First-principles data

With DFT (PBEsol), we obtain for PbZn5STe5 in P3m1 (remark: without LO-TO splitting) a highest Γ-point phonon frequency of 292 cm-1.